Calculated properties

r²SCAN gives GePdTi (P-62m) a near-Fermi-level density of states (DOS, window half-width ≈ 0.4 eV) of 0.576 states/eV per atom.
PBEsol gives the (10-10) facet of CoGa₆Ni₂ (P-3m1) (film thickness 6.9 Å) an E_surf of 1.5 J m⁻².
r²SCAN gives V_N⁰ (site 1 of 4) in AlN₄NbW₂ (Pm) (32-site supercell) (remark: doubtful: the average over energy may be far from the value at the Fermi level itself, and can even change the other way) a near-Fermi-level density of states (DOS, window half-width ≈ 0.4 eV) of 0.358 states/eV per atom.
PBEsol predicts that Pb_Zn in wurtzite-derived N₃PZn₂ (substituted fraction x = 1/12) has a ΔE_sub of 3.6 eV.
r²SCAN predicts that the (010) surface of CuAl2Se3I (Cm) (5.8 Å film) has an E_surf of 0.5 J m⁻².
r2SCAN+D3(BJ) predicts that a two-dimensional structure of alpha-zirconium chloronitride (2-layer-thick film) has an ionization energy of 6.8 eV.
rev-vdW-DF2 gives the (010) facet of Al₂As₃B₃Sb₂ (Imm2) (film thickness 3.7 Å) (remark: doubtful: the cells may differ in a second way, such as a distortion that only some of them made, so their differences needn't come from the stated change) a near-Fermi-level density of states (DOS, window half-width ≈ 0.2 eV) of 0.365 states/eV per atom.
PET-OMat-S (machine-learned potential) gives V_In⁰ (3-fold site) in In₃La₃Rh₂ (P-1) (32-atom supercell, elemental reference states) a defect formation enthalpy ΔH_f of 2.1 eV.